| Crystal | Symmetry | Functional | Result |
|---|---|---|---|
| CaRuIn | Pnma | DFT-r2SCAN | average volume per atom 22 Å³ per atom |
| GeNbSiZr | Pmmm | DFT-r2SCAN | distance from silicon to the furthest atom in its first coordination sphere 2.682 angstrom |